First-principles data

r2SCAN gives TiAg (No. 51) a density of states within about 0.2 eV of the Fermi energy of 0.732 states/eV per atom, a Fermi velocity averaged over the Fermi surface of 3.802 10⁵ m/s, a spin polarization near the Fermi level of -0.82 % and a maximum local spin moment of 1.137 μB.
PBEsol predicts that Ti2TaSn (P4/mmm) has a density of states within about 0.2 eV of the Fermi energy of 0.711 states/eV per atom, a Fermi velocity averaged over the Fermi surface of 3.559 10⁵ m/s, a GH of 64.92 GPa, a polycrystalline Young's modulus (Hill) of 168.5 GPa, a stiffness matrix element C11 of 192.9 GPa and a stiffness matrix element C12 of 129.4 GPa.
r²SCAN+rVV10+SOC predicts that ZrPt2S2Te4 (No. 156) ((0001) plane strained biaxially by +0.75%) has a density of states within about 0.2 eV of the Fermi energy of 0.422 states/eV per atom, an E_strained − E_unstrained of 1.142 meV/atom and a ⟨σ∥⟩ (tension positive) of 0.942 GPa.
r2SCAN predicts that BaCu2Sb2 (P4/nmm) has a density of states within about 0.2 eV of the Fermi energy of 0.342 states/eV per atom.